First-principles data

formula, symmetry, case, theory, remark, result
tetragonal Cr₂B, -, r2SCAN structure, PBEsol + Boltzmann transport with a constant mean free path, the same calculation in r2SCAN missed its lab check; the lattice has imaginary phonons at 295 K in one or more functionals; so anisotropic that a polycrystal's value can lie far from the mean, apparent Hall density at T = 295 K based on the magnitude of the average RH 7.15 ×10²² cm⁻³; ratio of Hall mobility to mean free path (in nm) at 295 K 1.09 cm²/(V s)
β-Ga₂O₃, -, "Cᵢ, net spin 0 μB at charge 0 and 1 μB at charge -1, in a metastable form at charge 0", HSE, a lower electronic state was found; one vibration describes it poorly; the host also self-traps holes; such values missed their lab check, emission FWHM at 0 K for hole capture in charge state -1 0.51 eV
transition state of the first step in aqueous-phase Si-O cleavage of the SiO₂ model compound Si(OH)₃-OSi(OSiH₃)₃ by F⁻, -, "3 further explicit waters, etchant at 1 mol/L, associative path; at this point: Si-F forms", B3LYP-D4/C-PCM, -, d(Si–O) for the bond to the leaving group 1.654 Å; imaginary frequency magnitude 158 1/cm; Si···F distance for the bond being formed 2.155 Å; angle θ between the incipient bond and the bond to the leaving group (LG) 82 degrees
gaseous PdOBr⁻, -, "triplet, anion of: bromooxopalladium", ωB97X-D3(BJ), -, Pd–O distance 1.806 Å; Pd–Br distance 2.438 Å; ∠Br–Pd–O 180 degrees
a-InGaZnO₄ functionalized with OH at 6.9 groups/nm², -, "S atom (bonded to H and C, and to Ga of the surface; donating an H bond to O) of intact adsorbed EtSH, coverage 0.86 per nm²", HSE06 ΔSCF on r²SCAN+rVV10 geometries, "not checked against measurements; one small patch, and a learned potential made the glass; the surface is metastable, as it has a lower form", S 2p3/2 binding energy shift vs. S bound to H and C in gaseous EtSH -0.62 eV
a-In–Ga–Zn–O with cation ratio In:Ga:Zn = 5:1:6, -, "O atom (bonded to 3 In and 1 Zn; 3.56 Å from the defect) at interstitial H (charge -1; as a hydroxyl; nearest metals In at 2.6 Å, In at 2.7 Å, In at 2.7 Å, Zn at 2.8 Å and Ga at 2.9 Å)", r²SCAN, "not checked against measurements; a learned potential made the glass; metals trap two of the electrons, and in HSE06 such forms are almost never as stable as charge +1; includes a lasting rearrangement of the glass; without the cell's charged background, about 0.2 eV higher per unit of positive charge; with the core hole its sign may differ", initial-state chemical shift of the O 1s binding energy from its mean in the defect-free film -0.01 eV; change in the atom's initial-state O 1s binding energy on introducing the defect 0.03 eV
gas-phase reaction NbCl5 + HF → NbFCl4 + HCl, -, -, ωB97M-V//PBE0-D3(BJ), not checked against measurements; the barrier from the reactants' complex may be much higher, "ΔH‡ (298 K), one step, relative to separated reactants 0.5 kJ mol⁻¹; activation Gibbs energy ΔG‡ at 298 K and 1 bar for a single step, with separated reactants as the zero of energy 41 kJ mol⁻¹; activation Gibbs energy ΔG‡ at 500 K and 1 bar for a single step, with separated reactants as the zero of energy 69 kJ mol⁻¹; activation Gibbs energy ΔG‡ at 700 K and 1 bar for a single step, with separated reactants as the zero of energy 97 kJ mol⁻¹"
zinc-blende CdS, F-43m, interstitial W, HSE, -, nearest-neighbor W-S distance (charge state +4) 2.31 Å; nearest-neighbor W-S distance (charge state +2) 2.30 Å; nearest-neighbor W-S distance (charge state +1) 2.35 Å
NiAl, Pm-3m, "Ga on Ni's site, rich limits set by the pure elements or spontaneous vacancies, ignoring other compounds", RPBE on r²SCAN geometries, not checked against measurements, "E_sol(Ga), Ni-rich, μ_Ga = E_bulk(Ga) 1.77 eV; E_sol(Ga), Al-rich, μ_Ga = E_bulk(Ga) 0.73 eV"
orthorhombic LuNi, No. 62, axes b < c < a, r²SCAN, -, unit cell dimension a 6.907 Å; unit-cell parameter b 4.016 Å; cell length c 5.312 Å
diamond cubic Si, No. 227, "Co_Si, charge -1, spin 1, about Cs symmetry, nucleus: Si with 4 Si at 2.34 to 2.36 Å, 5.93 Å from the atom with the most spin", r²SCAN on HSE06 geometries, -, Voronoi spin population of the atom 0.019 electrons
bare Pt(111) surface, -, "one impact of a neutral 14.3 eV Xe atom, incident at 45° from the normal, on a line that passes 1.40 Å from Pt at the top and 1.12 Å from Pt at the top, slab at 0 K, depths below the host's highest atom, negative above it", r²SCAN molecular dynamics, "one trajectory, not a mean", potential energy gain after 1.3 fs -0.06 eV; potential energy gain after 16.5 fs -0.10 eV; potential energy gain after 30.6 fs -0.11 eV; potential energy gain after 44.8 fs 0.02 eV; potential energy gain after 59 fs 0.51 eV; potential energy gain after 73.7 fs 1.89 eV
formation of Al(N(CH₃)₃)* and H* from AlH(N(CH₃)₃)* on the (111) face of nickel, -, -, r²SCAN+rVV10//rev-vdW-DF2, the same calculation in rev-vdW-DF2 missed its lab check, activation energy from the adsorbed reactant 0.03 eV
"hydroxylated monoclinic HfO2(-111), with 2.3 terminal OH and 2.3 bridging OH per nm²", -, "reaction O-H* + AlMe2(OiPr) → O-AlMe(OiPr)* + CH4 (first ligand exchange), 1.31 nm² cell", rev-vdW-DF2//r²SCAN+rVV10, r2SCAN+rVV10 missed its lab check on barriers, forward barrier from the adsorbed state 0.60 eV; barrier height measured from the separated reactants -2.22 eV; transition-state energy relative to the adsorbed products 1.87 eV
reaction Rh(cyclo[CCHCHCHCH])* → Rh* + cyclo[CCHCHCHCH]* on Si-terminated MnP-type RhSi(011) (axes b < a < c), -, -, optB88-vdW//rev-vdW-DF2, the same calculation in rev-vdW-DF2 missed its lab check; the saddle has no imaginary mode on a rigid slab, activation energy from the adsorbed reactant 1.58 eV
amorphous ternary oxide containing gallium and zinc in a mole ratio of 2 to 1, -, "Zn atom (neighbours O at 1.87, 1.97, 2.01, 2.24 and 2.34 Å; nearest metal Ga at 2.84 Å; 3.97 Å from the defect) at interstitial H (charge 0; as H on metal; nearest metals Zn at 1.8 Å, Zn at 1.9 Å, Zn at 2.8 Å, Zn at 3.1 Å and Ga at 3.3 Å)", r²SCAN, a learned potential made the glass; this form is never the stable one in HSE06, s-orbital spin population in the atom's PAW sphere 0.005 electrons; p-orbital spin population in the atom's PAW sphere 0.005 electrons; d contribution to the atomic spin moment inside the PAW sphere 0.010 electrons
"aqueous conversion of [Cu(C3H6NO3)(H2O)2] (distorted seesaw, singlet, ligand bound by 1 alcohol OH and 1 amine N, protonated at coordinated alcohol O) to [Cu(C3H6NO3)(H2O)] (T-shaped, singlet, ligand bound by 1 amine N and 1 carboxyl O, protonated at alcohol O)", -, "balanced by liquid water; ligand, in any protonation state: L-serinate", r²SCAN-D4/SMD//B3LYP-D4 with no outer waters, not checked against measurements; a structure keeps a stray imaginary mode, standard free energy change ΔG° at 25 °C -5.8 kJ mol⁻¹
pristine Cu(111), -, "ordered monolayer of the amine C10H6F17N (R-NH2 → RNH2*, R = 1H,1H,2H,2H-perfluorodecyl), 3.04 molecules per nm², 1 per cell", rev-vdW-DF2, not checked against measurements, "per-molecule reaction energy ΔEr (from the uncoated surface and gaseous reactant, ΔEr < 0 favorable) -1.37 eV; energy change per unit area on reaction of the gas with the uncoated surface (negative if energy is released) -4.2 eV/nm²; substrate workfunction (WF) before SAM deposition 5.06 eV"
4H-SiC, P63mc, "C on Si's site next to interstitial O, in its lowest form at each charge", DD-r²SCAN, not checked against measurements, "relaxation volume of the defect with charge 0 -0.7 Å^3; dE_f/dε for biaxial strain in the (001) plane, tension positive, q = 0 219 meV/%; minimum ∂E_form/∂ε over orientations, uniaxial tension along [100] with lateral relaxation, charge state 0 62 meV/%; maximum ∂E_form/∂ε over orientations, uniaxial tension along [100] with lateral relaxation, charge state 0 123 meV/%"
sinoite (Si₂N₂O), -, "Hᵢ-V_N pair, in its lowest form at each charge", HSE, not checked against measurements, "ΔEf (q = -2, EF = E_VBM) at a hydrostatic volume change ΔV/V0 = -1.5% 58 meV; ΔEf (q = -2, EF = E_VBM) at a hydrostatic volume change ΔV/V0 = +1.5% -43 meV; formation energy at -2% (001) biaxial strain relative to the unstrained crystal, charge state -2, Fermi level at the valence band maximum -17 meV; formation energy at +2% (001) biaxial strain relative to the unstrained crystal, charge state -2, Fermi level at the valence band maximum 20 meV; ΔEf (q = -2, EF = E_VBM) at -1% strain under uniaxial stress along [100] 115 meV; ΔEf (q = -2, EF = E_VBM) at +1% strain under uniaxial stress along [100] -126 meV"
O penetration into Pd(100), -, "1.6 O atoms/nm², from its most stable site on the surface to that up to 2.15 Å deep", rev-vdW-DF2 + harmonic transition-state theory, -, log₁₀(k/s⁻¹) at 200 °C -2.0; log₁₀(k/s⁻¹) at 300 °C 0.5; log₁₀(k/s⁻¹) at 400 °C 2.3
a-In–Ga–Zn–O with cation ratio In:Ga:Zn = 2:2:1, -, "Ga atom (bonded to 4 O; 3.98 Å from the defect) at interstitial H (charge -1; as H on metal; nearest metals In at 1.9 Å, In at 2.0 Å, Ga at 2.6 Å, Ga at 3.1 Å and In at 3.1 Å)", LAK on r²SCAN geometries, such values missed their lab check; a learned potential made the glass; usually not the lowest form at this charge, ⁷¹Ga QCC (C_Q) -12.9 MHz
formation of SiH₃(NH₂) and SiF(NH₂)₂(NHSiH₃) from HF and Si(NH₂)₂(NHSiH₃)₂ in aqueous solution, -, "undissociated molecules at 1 mol/L in pure water, no explicit solvent", PBE0-D3(BJ)/SMD//B3LYP-D4, checked against only a few measurements; the continuum hydrates HF too weakly, Gibbs free energy of reaction at 25 °C -77.0 kJ mol⁻¹
"HCl adsorbed on hydroxylated α-Al2O3(0001), with 5.1 terminal OH and 5.1 bridging OH per nm²", -, "coverage 0.73 per nm², reacted: split into Cl (unbound) and H (on O), 1 Cl-H bond opened", RPBE-D3//r²SCAN+rVV10, not checked against measurements; other products may be lower, reactive adsorption energy E_ads vs. gas-phase adsorbate (more negative = stronger binding) -0.98 eV
Rh substituting for Ni in amorphous Ni₅₅W₄₅, -, mean over sites, r²SCAN, not checked against measurements; a learned potential made the glass; some hops end in hardly any well; sites were chosen for an easy hop of the host's atom, migration barrier into a neighboring Ni vacancy 0.74 eV
reaction Ti(CH3CH(CH3)O)4(NH)* → Ti(CH3CH(CH3)O)3(NH)* + CH3CH(CH3)O* on N/Ti-terminated TiN(100), -, -, optB88-vdW//rev-vdW-DF2, the same calculation in rev-vdW-DF2 missed its lab check, activation energy from the adsorbed reactant 1.00 eV
amorphous SiO₂ with 4.1 OH per 100 Å² of surface, -, "tricarbonyl(cycloheptatriene)molybdenum adsorbed on a full inhibitor layer of trimethoxy(propyl)silane (bound by Si(nPr)(OMe)3 + H* → SiC5H13O2* + CH4O; 2.8 per nm²), 1.45 nm² cell, gas at 10 Pa", transition-state theory on rev-vdW-DF2//r²SCAN+rVV10, not checked against measurements; one patch of a glass that a learned potential made; the slab has a lower form; with estimated vibrations, "log10 θ_mol,eq (fractional, non-reactive) at 250 °C -9.6"
gas-phase reaction CH3C(O)NCH2 → CH2NCO + CH3, -, -, RPBE//PBE0-D3(BJ), -, ΔH_rxn at 298 K 237.1 kJ mol⁻¹
amorphous phase of Ta₂O₅, -, "one Ar atom, at one cell's lowest site, centred 2.35 Å from the nearest atom of the undisturbed glass, closest contact Ar to O 2.63 Å", r²SCAN on r²SCAN+rVV10 geometries, not checked against measurements; a learned potential made the glass, "insertion energy (from the gas phase, negative when bound) 0.97 eV"
gaseous SnMe3(iPr), -, name: isopropyltrimethyltin, ωB97M-V//ωB97X-D3(BJ), -, contribution of carbon 2p atomic orbitals to the molecular orbital that loses an electron on vertical ionization 62 %; contribution of tin 5p atomic orbitals to the molecular orbital that loses an electron on vertical ionization 17 %; contribution of hydrogen 1s atomic orbitals to the molecular orbital that loses an electron on vertical ionization 16 %; rms radius of the orbital vacated by ionization without geometry relaxation 2.0 Å
one Na atom on free-standing monolayer 1H-MoS2 with O in place of both S atoms of one column, -, -, rev-vdW-DF2 on r²SCAN+rVV10 geometries, not checked against measurements, cross-layer diffusion barrier starting at the landing site 7.11 eV
amorphous In-Ga-Zn oxide (In:Ga:Zn = 1:3:6), -, "Zn atom (neighbours O at 1.94, 1.97, 1.99 and 2.02 Å; nearest metal Ga at 2.86 Å; 2.21 Å from the defect) at interstitial H (charge +1; as a hydroxyl; nearest metals Zn at 2.2 Å, Zn at 2.4 Å, Zn at 2.4 Å, Ga at 2.6 Å and Zn at 2.8 Å)", LAK on r²SCAN geometries, such values missed their lab check; a learned potential made the glass; includes a lasting rearrangement of the glass, ⁶⁷Zn NMR quadrupolar coupling parameter C_Q 16.3 MHz; asymmetry ηQ of the quadrupole coupling tensor 0.73